Computed values

* orthorhombic WNiRh (Amm2), 1 + 1 superlattice: WC (remark: doubtful: it includes the strain energy of another functional's geometry) E_form -0.16 eV atom⁻¹
* tetragonal Nb₂CoIrNi₈ (P-4m2), 1 + 1 superlattice: MS-B86bl (remark: doubtful: it includes the strain energy of another functional's geometry) E_form -0.24 eV atom⁻¹
* orthorhombic Ta₂AsP (Pmm2), 2 + 2 superlattice: RPA@r²SCAN E_form -0.82 eV atom⁻¹
* Zr2CoNiGe2 (Pmc21), 1 + 1 superlattice: r2SCAN E_form -0.74 eV atom⁻¹
* tetragonal AgGaS₂: WC (remark: doubtful: it includes the strain energy of another functional's geometry) E_form -0.52 eV atom⁻¹; vs lab value: formation enthalpy -302.8 kJ/mol (298 K, EMF)
* orthorhombic HfZrTiAlN (Amm2), 1 + 1 superlattice: PBEsol E_form -1.04 eV atom⁻¹
* monoclinic SrEuCa₂Mg₂P₂As₂ (Cm), 1 + 1 superlattice: r2SCAN (remark: doubtful: it includes the strain energy of another functional's geometry) E_form -1.27 eV atom⁻¹
* tetragonal Zr₂TaSb (P4/mmm): PET-MAD-S 1.6 (machine-learned potential) E_form -0.38 eV atom⁻¹
* orthorhombic Rb₂SrCaAsP (Pmm2), 1 + 1 superlattice: BEEF-vdW E_form -0.80 eV atom⁻¹
* monoclinic Zr₂PtCo₃Si₂Ge₂ (Pm), 2 + 2 superlattice: HSE06 E_form -0.60 eV atom⁻¹
* Ba2Cu2BiAs (P-6m2), 1 + 1 superlattice: PBEsol E_form -0.63 eV atom⁻¹
* tetragonal TaIrRhZn (I-4m2): AM05 (remark: doubtful: it includes the strain energy of another functional's geometry) E_form -0.56 eV atom⁻¹
* cubic KBaP (F-43m): MS2 (remark: doubtful: it includes the strain energy of another functional's geometry) E_form -0.77 eV atom⁻¹
* MoRuSi (P-6m2): HSE06 (remark: doubtful: it includes the strain energy of another functional's geometry) E_form -0.41 eV atom⁻¹
* monoclinic ZrSnSe₂S₂ (C2), 1 + 1 superlattice: PBEsol E_form -0.65 eV atom⁻¹
* Ti6WIr5 (Cmmm): PBEsol+SOC (remark: doubtful: it includes the strain energy of another functional's geometry) E_form -0.74 eV atom⁻¹
* tetragonal Pt₂CuIn (I4/mmm): TPSS (remark: doubtful: it includes the strain energy of another functional's geometry) E_form -0.39 eV atom⁻¹
* Mn2VSi (F-43m): HSE06 (remark: doubtful: it includes the strain energy of another functional's geometry) E_form -0.02 eV atom⁻¹
* Pb2Si5Ge5 (P-1), 2 + 2 superlattice: r²SCAN-L (remark: doubtful: it includes the strain energy of another functional's geometry) E_form 0.19 eV atom⁻¹
* tetragonal DyCuOSe (P4/nmm): r2SCAN E_form -2.14 eV atom⁻¹
* tetragonal BaAg₂As₂ (I4/mmm): HSE06 (remark: doubtful: it includes the strain energy of another functional's geometry) E_form -0.58 eV atom⁻¹
* HfTaMn2 (P4/mmm): LDA (remark: doubtful: it includes the strain energy of another functional's geometry) E_form -0.21 eV atom⁻¹
* rhombohedral Hf₂Sc₂IrNi₂Zn (R3m), 4 + 4 superlattice: r2SCAN E_form -0.60 eV atom⁻¹
* orthorhombic Mg₂Zn₂S₂SeTe (Pmm2), 1 + 1 superlattice: HSE06 E_form -1.07 eV atom⁻¹